DFT results

Y6Ge2Se3S (P-1), neutral Se vacancy (site 2 of 2), 36-atom cell by DFT (PBEsol) -> DOS within ~0.4 eV of E$_F$ 0.322 states/eV per atom
Co$_6$Ti$_5$Zn(001) surface (No. 71), 6.2-Å-thick slab by DFT (PBEsol) -> magnetic moment per atom 0.00 μ_B/atom
BeCdSSe(11$\bar{2}$0) surface (No. 156), 13.3-Å-thick slab by mTASK -> conduction band minimum below the vacuum level 2.27 eV
MgO$_5$Zn$_4$ (No. 139) by HSE06 hybrid DFT -> a-axis lattice constant 4.270 Å, length of lattice vector b 4.271 Å, unit-cell edge length c 21.35 Å, calculated density 6.241 g/cm³, mean nearest-neighbor separation 2.124 Å, Mg–neighbour distance averaged over the 6 closest atoms 2.126 Å
AlHf$_5$Sn$_2$ (No. 15) by MS-PBEl -> DOS within ~0.4 eV of E$_F$ 0.819 states/eV per atom
In$_3$Sb$_2$(10$\bar{1}$0) surface (No. 164), 12.7-Å-thick slab by DFT-LDA -> WF 4.44 eV
As$_2$GeTe$_4$ (No. 166), rhenium dopant on a tellurium site (3-fold site), 1-in-16 replacement by HSE06 hybrid DFT (remark: doubtful: it includes the strain energy of another functional's geometry) -> energy of substitution 1.49 eV
AlLaNb$_2$O$_8$ (No. 3) by HSE06 hybrid DFT -> calculated density 5.537 g/cm³, mean nearest-neighbor separation 1.926 Å, a-axis lattice constant 4.943 Å, length of lattice vector b 5.667 Å, unit-cell edge length c 5.140 Å, conventional unit cell angle β 92.41 deg
HfSb$_2$VZr$_5$ (No. 38) by r2SCAN meta-GGA -> longitudinal sound speed in the polycrystalline material 4.620 km s⁻¹, S-wave velocity of the polycrystalline material 2.330 km s⁻¹, Debye temperature derived from elastic moduli 278.7 K
Pd$_2$PuSi$_2$ (No. 139) by TASK (remark: not the ground state) -> magnetic moment per atom 1.09 μ_B/atom
GaPtU (No. 189) by HSE06 hybrid DFT -> DOS within ~0.4 eV of E$_F$ 0.407 states/eV per atom, spin polarization ratio near the Fermi energy 12.91 %, largest local magnetic moment (spin contribution) 2.089 μ_B
double perovskite Cl$_6$Cs$_2$ErNa by r2SCAN meta-GGA -> spin polarization ratio near the Fermi energy -100 %, largest local magnetic moment (spin contribution) 2.912 μ_B
NbO$_4$Zr(110) surface (No. 109), 7.2-Å-thick slab by PBEsol+DMFT -> largest lasting magnetic moment of any d shell in the paramagnetic regime 0.648 μ_B, largest unscreened (instantaneous) d-shell local moment 1.527 μ_B, effective mass enhancement 1.469
MnCr2TeO8 (Cmmm), neutral Mn-on-Cr antisite, 24-atom cell by BLYP (remark: not the ground state) -> DOS within ~0.4 eV of E$_F$ 0.381 states/eV per atom, spin polarization ratio near the Fermi energy 23.95 %, cell spin magnetic moment 16.34 μ_B, largest local magnetic moment (spin contribution) 2.907 μ_B
ceria (CeO2) (Fm-3m), (111) surface, 15.6 Å film by DFT-LDA (remark: doubtful: it includes the strain energy of another functional's geometry) -> surface energy σ 1.00 J/m2; vs observed: CeO2 (Fm-3m): mean surface energy 1.16 J/m² (surface enthalpy, anhydrous surface, averaged over facets, calorimetry on nanoparticles)
Al$_3$NiRu$_2$(101) surface (No. 123), 8.4-Å-thick slab by WC (remark: doubtful: it includes the strain energy of another functional's geometry) -> surface energy σ 2.86 J/m2
Mg$_3$Te$_4$Zn (No. 8) by HSEsol -> theoretical energy band gap 2.50 eV
GeO$_5$Sr$_3$ (No. 140), gallium dopant on a germanium site, 1-in-4 replacement by r2SCAN meta-GGA -> cell spin magnetic moment 1 μ_B, largest local magnetic moment (spin contribution) 0.231 μ_B
Ti3Pd5 (P4/mmm), Pb substituting for Ti (next to 10 Pd and 4 Ti), 1 in 12 by DFT (PBEsol) -> energy of substitution 1.54 eV
CsMnTe$_2$ (No. 2) by DFT (PBEsol) -> largest local magnetic moment (spin contribution) 3.366 μ_B
N$_{12}$Nb$_3$Ta$_5$ (No. 6) by DFT (PBEsol) -> atomic volume 9.9 Å³/atom
M-type yttrium tantalate, molybdenum dopant on a tantalum site, doped with 12.5% molybdenum by r2SCAN meta-GGA -> cell spin magnetic moment 1 μ_B, largest local magnetic moment (spin contribution) 0.547 μ_B
GaIn$_4$SeTe$_4$(100) surface (No. 44), 4.3-Å-thick slab by HSE06 hybrid DFT (remark: doubtful: it includes the strain energy of another functional's geometry) -> surface energy σ 0.21 J/m2
Au$_4$Mg$_4$Sr$_3$ (No. 71), neutral magnesium-on-gold antisite (8-fold site), 33-atom host supercell, chemical potentials taken from the elemental phases by DFT (PBEsol) -> E$_f$ 1.75 eV
Zn3SSeTe (Imm2) by HSE06 hybrid DFT -> effective mass of electrons 0.15 m_0
S$_7$TaTeW$_3$ (No. 156) by r2SCAN+rVV10 -> DOS within ~0.4 eV of E$_F$ 0.205 states/eV per atom
CaIn$_4$O$_9$Sr$_2$ (No. 155) by r2SCAN meta-GGA -> formation energy from the elements -2.27 eV per atom
Ga2SeS (P2/m), sheet, 2 layers by r2SCAN+D4 -> effective mass of electrons 0.22 m_0
CoO$_2$Se$_2$Sr$_2$Zn (No. 8), neutral oxygen self-interstitial, 32-atom host supercell, chemical potentials taken from the elemental phases by r2SCAN meta-GGA -> E$_f$ -0.57 eV
Al$_2$GaN$_3$ (No. 12), neutral nitrogen-site vacancy (site 1 of 4), 48-atom host supercell, chemical potentials taken from the elemental phases by SevenNet-0+D3(BJ) (machine-learned potential) -> E$_f$ 5.63 eV
K$_2$NaNbO$_4$(100) surface (No. 82), 5.7-Å-thick slab by BEEF-vdW -> theoretical energy band gap 3.35 eV
Ge$_{11}$Sn$_3$ (No. 160) by HISS -> DOS within ~0.4 eV of E$_F$ 0.022 states/eV per atom